SiGe4C (P3m1), under 6 GPa pressure / DFT (PBEsol) / atomic volume: 18 Å^3/atom
CsCl-type VRu, biaxial ε_∥ = -2%, (111) plane / DFT (r2SCAN) / near-Fermi-level density of states (DOS, window half-width ≈ 0.2 eV): 1.488 states/eV per atom / Fermi velocity averaged over the Fermi surface: 3.245 10⁵ m/s / strain energy: 13.87 meV/atom / mean in-plane stress (negative in compression): -8.675 GPa